Computed values

crystal & space group & theory & largest atomic magnetic moment [Bohr magnetons] & saturation magnetic polarisation Js [T] & magnitude of the spin polarisation of the Fermi-level density of states [%] & ferromagnetic stabilization energy relative to the lowest competing magnetic order [meV per magnetic atom] \\
\hline
YCo3Ni2 & P6/mmm & r²SCAN & 1.87 & 0.82 & 68 & 26 \\